Calculated properties

- orthorhombic ordered In0.8Al0.2P0.8Sb0.2 in Imm2, +1.5% biaxial strain in the (001) plane: HSE strong-absorption onset (α = 10 μm⁻¹) 2.404 eV, optical reflectance for 589 nm light 31.36 %, refractive index at a wavelength of 589 nm 3.518, refractive index at a wavelength of 193 nm 1.417, optical constant k at λ = 193 nm 2.555
- orthorhombic red lead (Pb3O4) in Pbam, +1% uniaxial strain along [100], other dimensions held: r2SCAN+rVV10 electron effective mass 0.53 m₀
- tetragonal PdCoPt2 in P4/mmm: DFT-LDA D(E) averaged from about 0.2 eV below to about 0.2 eV above E_F 1.509 states/eV per atom, ⟨v_F⟩ 2.968 10⁵ m/s, degree of spin polarisation around E_F -43.54 %, largest single-site spin moment (m_max) 1.854 μB
- cubic silicon tetrachloride (SiCl4) in I-43m: DFT-LDA theoretical electronic band gap 5.4 eV
- trigonal Pt9LiAg2 in P-3m1, +1.6% biaxial strain in the (0001) plane, other dimensions held: GGA-PBEsol D(E) averaged from about 0.4 eV below to about 0.4 eV above E_F 0.827 states/eV per atom, strain energy E_s 11.43 meV/atom, ⟨σ_∥⟩ (tension positive) 7.602 GPa
- monoclinic Li2HgSiSSe3 in Cm: r2SCAN+D3(BJ) electron effective mass 0.21 m₀
- tetragonal TiAg3 in I4/mmm: TM volume per atom 17 A^3/atom
- tetragonal TiFe2Sn in P4/mmm, on the lattice of TiFe2Al: GGA-PBEsol mean nearest-neighbor separation 2.491 angstrom, Sn-site bond length averaged over the 8 nearest neighbours 2.491 angstrom
- Ca3SeO6 in R-3: GGA-PBEsol electron effective mass 0.67 m₀
- tetragonal AgAuZnSiS4 in I-4, +2% biaxial strain in the (001) plane: GGA-PBEsol (remark: doubtful) m_h* (harmonic average over directions) 0.325 m₀
- monoclinic CoIrPt4Al8 in C2/m, -2.4% biaxial strain in the (010) plane: PBEsol+DMFT theoretical electronic band gap 0.0 eV
- monoclinic ordered NiSi0.25Ge0.75 in Pm, +1.5% biaxial strain in the (010) plane: DFT-LDA theoretical electronic band gap 0.0 eV
- orthorhombic ordered SnS0.75Te0.25 in Amm2, +0.8% biaxial strain in the (100) plane: optB88-vdW volume per atom 28 A^3/atom
- CsMnOsO6 in P-31m: GGA-PBEsol D(E) averaged from about 0.4 eV below to about 0.4 eV above E_F 0.393 states/eV per atom, degree of spin polarisation around E_F 18.11 %, largest single-site spin moment (m_max) 1.538 μB, E − E(P312 ordering) 102.8 meV/atom
- Hf2Ir3CuSi4 in P-4m2: r²SCAN ΔH_f -0.8 eV per atom
- tetragonal MnPd5Sb in P4/mmm: PBEsol+DMFT largest screened d-shell local moment in the paramagnetic phase 4.176 μB, maximum instantaneous local moment of a d shell 4.246 μB